* Pd<sub>7</sub>Ni<sub>5</sub>, thin (100)-oriented layer, approx. thickness 11 Å, Au instead of the outermost Ni: DFT (PBEsol) mean distance to the nearest neighbour 2.557 Å, height between the outermost atoms 9.418 Å, distance from a replaced site to the nearest atom of the rest of the film 2.695 Å
* LaZnAsN (space group P63mc), (11-20) surface, 10.0 Å film: r2SCAN meta-GGA mean distance to the nearest neighbour 2.136 Å, distance between the film's outermost nuclei 8.323 Å, shortest distance between two atoms 1.872 Å
* MnFe<sub>3</sub>Ni<sub>2</sub> (space group C2/m), (0 0 1) face, slab thickness = 15.6 Å: DFT (PBEsol) (remark: doubtful) mean distance to the nearest neighbour 2.441 Å, distance between the film's outermost nuclei 14.18 Å, shortest distance between two atoms 2.424 Å
* Ru3CuAl8 (space group Immm), (010) surface, 8.3 Å film: r2SCAN meta-GGA mean distance to the nearest neighbour 2.537 Å, distance between the film's outermost nuclei 6.776 Å, shortest distance between two atoms 2.482 Å
* IrSn<sub>4</sub> (space group P4/nbm), (1 0 0) face, slab thickness = 12.7 Å: DFT (PBEsol) mean distance to the nearest neighbour 2.668 Å, distance between the film's outermost nuclei 11.87 Å, shortest distance between two atoms 2.585 Å
* Fe2Co4CGe2, (101) film, about 12 Å thick ({111} on the underlying cubic axes), with Rh for the outermost Co: DFT (PBEsol) mean distance to the nearest neighbour 1.997 Å, height between the outermost atoms 11.37 Å, distance from a replaced site to the nearest atom of the rest of the film 2.022 Å
* TaNi<sub>4</sub>P<sub>2</sub> (space group P4<sub>2</sub>/mnm), (0 0 1) face, slab thickness = 3.5 Å: r2SCAN meta-GGA mean distance to the nearest neighbour 2.297 Å, distance between the film's outermost nuclei 2.038 Å, shortest distance between two atoms 2.259 Å
* Ga2STe2 (space group Imm2), (100) surface, 12.3 Å film: HSE06 hybrid DFT mean distance to the nearest neighbour 2.370 Å, distance between the film's outermost nuclei 11.48 Å, shortest distance between two atoms 2.207 Å
* Ti3GaO (space group Cmcm), (110) surface, 11.8 Å film: r2SCAN meta-GGA mean distance to the nearest neighbour 2.163 Å, distance between the film's outermost nuclei 10.70 Å, shortest distance between two atoms 1.949 Å
* phosphorus pentabromide (space group Pbcm), (0 0 1) face, slab thickness = 8.4 Å: DFT (PBEsol) mean distance to the nearest neighbour 2.300 Å, distance between the film's outermost nuclei 7.818 Å, shortest distance between two atoms 2.191 Å
* Ti<sub>2</sub>W<sub>3</sub>, thin (0001)-oriented layer, t<sub>film</sub> ≈ 9 Å, surface ∥ parent {111}_cubic, outermost Ti → Ge: DFT (PBEsol) mean distance to the nearest neighbour 2.605 Å, height between the outermost atoms 7.790 Å, distance from a replaced site to the nearest atom of the rest of the film 2.638 Å
* barium hexafluoronickelate(IV) (space group R-3m), (11-20) face, slab thickness = 11.0 Å: HSE06 hybrid DFT mean distance to the nearest neighbour 1.894 Å, distance between the film's outermost nuclei 9.859 Å, shortest distance between two atoms 1.749 Å
* ordered Cd<sub>0.8</sub>Zn<sub>0.2</sub>S<sub>0.8</sub>Se<sub>0.2</sub> (space group R3m), (11-20) face, slab thickness = 4.1 Å: HSE06 hybrid DFT mean distance to the nearest neighbour 2.414 Å, distance between the film's outermost nuclei 2.406 Å, shortest distance between two atoms 2.273 Å
* Mg<sub>2</sub>Ga<sub>2</sub>Al<sub>3</sub> (space group C2/m), (1 0 0) face, slab thickness = 9.5 Å: r2SCAN meta-GGA mean distance to the nearest neighbour 2.671 Å, distance between the film's outermost nuclei 7.875 Å, shortest distance between two atoms 2.581 Å
* PdNi<sub>2</sub>Sn<sub>4</sub> (space group C2/m), (1 1 0) face, slab thickness = 7.8 Å: r2SCAN meta-GGA mean distance to the nearest neighbour 2.581 Å, distance between the film's outermost nuclei 7.023 Å, shortest distance between two atoms 2.540 Å
* Mg<sub>3</sub>S<sub>2</sub>Se (space group Immm), (1 0 0) face, slab thickness = 7.4 Å: HSE06 hybrid DFT mean distance to the nearest neighbour 2.462 Å, distance between the film's outermost nuclei 5.965 Å, shortest distance between two atoms 2.419 Å
* HgIn4P4S (space group R3m), (11-20) surface, 6.2 Å film: HSE06 hybrid DFT mean distance to the nearest neighbour 2.493 Å, distance between the film's outermost nuclei 4.622 Å, shortest distance between two atoms 2.416 Å
* V<sub>4</sub>Pd (space group Fmmm), (1 0 0) face, slab thickness = 9.2 Å: DFT (PBEsol) mean distance to the nearest neighbour 2.448 Å, distance between the film's outermost nuclei 8.101 Å, shortest distance between two atoms 2.348 Å
* indium antimonide, thin (110)-oriented layer, approx. thickness 8 Å, As instead of the outermost Sb: DFT (PBEsol) mean distance to the nearest neighbour 2.764 Å, height between the outermost atoms 7.218 Å, distance from a replaced site to the nearest atom of the rest of the film 2.641 Å
* Hf<sub>4</sub>S (space group P2/c), (0 0 1) face, slab thickness = 8.6 Å: r2SCAN meta-GGA mean distance to the nearest neighbour 2.510 Å, distance between the film's outermost nuclei 6.948 Å, shortest distance between two atoms 2.464 Å
* Mg2InN (space group P63/mmc), (11-20) surface, 8.0 Å film: r2SCAN meta-GGA mean distance to the nearest neighbour 2.286 Å, distance between the film's outermost nuclei 6.246 Å, shortest distance between two atoms 1.977 Å
* HfZrNb2N4 (space group P3m1), (11-20) surface, 6.1 Å film: r2SCAN meta-GGA mean distance to the nearest neighbour 2.100 Å, distance between the film's outermost nuclei 4.680 Å, shortest distance between two atoms 1.994 Å
* TiNi<sub>4</sub>Al<sub>5</sub> (space group P4/mmm), (1 1 0) face, slab thickness = 8.0 Å: r2SCAN meta-GGA mean distance to the nearest neighbour 2.453 Å, distance between the film's outermost nuclei 6.288 Å, shortest distance between two atoms 2.356 Å
* VCrFe (space group P4/nmm), (1 0 0) face, slab thickness = 7.1 Å: DFT (PBEsol) (remark: doubtful) mean distance to the nearest neighbour 2.390 Å, distance between the film's outermost nuclei 5.605 Å, shortest distance between two atoms 2.338 Å